Simulation summary

amorphous phase of InGaZnO4 (3 K/ps quench), O atom (bonded to 2 Ga and 1 Zn; 2.63 Å from the defect) at interstitial H (charge -1; as H on metal; nearest metals Zn at 1.8 Å, In at 2.0 Å, Zn at 2.1 Å, Ga at 3.1 Å and Ga at 3.4 Å) by HSE06 on r2SCAN geometries (remark: such values missed their lab check; a learned potential made the glass; usually not the lowest form at this charge; includes a lasting rearrangement of the glass) → C_Q(¹⁷O) 5.43 MHz
conversion of HCl and Si(OH)3(OSiH3) to SiH3(OH) and SiCl(OH)3 in an aqueous medium, undissociated molecules at 1 mol/L in pure water, no explicit solvent by r2SCAN-D4/SMD//B3LYP-D4 (remark: checked against only a few measurements) → change in Gibbs energy on reaction at 25 °C 13.2 kJ/mol
the gas-phase dissociative electron attachment e⁻ + AlMe(SiMe3) → Al(SiMe3) + CH3⁻ by B2GP-PLYP-D3(BJ)//ωB97X-D3(BJ) (remark: not checked against measurements) → 0 K thermochemical threshold energy 2.23 eV
H-covered Si(110), reaction GaCH3(g) + H* → GaH(CH3)* (insertion in a surface bond) at a surface Si atom, 1.25 nm² cell by transition-state theory on HSE06-D3(BJ)//r2SCAN+rVV10 with a ωB97M-V cluster correction (remark: not checked against measurements) → log10(k/s⁻¹) from the adsorbed state at 800 °C 8.1, log10(k/s⁻¹) from the adsorbed state at 1000 °C 8.7